When cubic Hg2Mn2OF6 (space group Fd-3m, no. 227) is calculated with DFT-r2SCAN, the volume is 13.9 Å³ per atom. When cubic CaHfF6 (space group Fm-3m, no. 225) is calculated with DFT-PBE, the computed band gap is 7.38 eV. When trigonal PtGaSe3 (space group P3m1, no. 156) is calculated with r²SCAN+rVV10, the net moment is 0.00 μB per atom. We ran the study of doping limits (r²SCAN, against HSE06's band edges) on tetragonal RaBaZr2O6 (space group P4/mmm, no. 123) and found that its p-type doping limit above the valence-band top is 0.90 eV and its n-type doping limit below the conduction-band bottom is -0.59 eV. We ran DFT-HSE06 on rhombohedral Li4NCl (space group R-3m, no. 166) and found that its net moment is 0.00 μB per atom. We ran G₀W₀@r²SCAN (with r²SCAN's spin-orbit coupling added) on Cs2SnF6 (space group P-3m1) and found that its computed least direct gap by G0W0 with spin-orbit coupling is 10.26 eV and its computed excess of the least direct gap over the band gap by G0W0 with spin-orbit coupling is 0.02 eV. When tetragonal CrO (space group P4_2/mmc, no. 131) is calculated with r²SCAN+U, the density is 4.80 g/cm³ and the energy above competing phases is 79 meV/atom. We ran r²SCAN+rVV10 on monoclinic CsCrCl3 (space group C2/c, no. 15) and found that its computed least direct gap is 1.13 eV.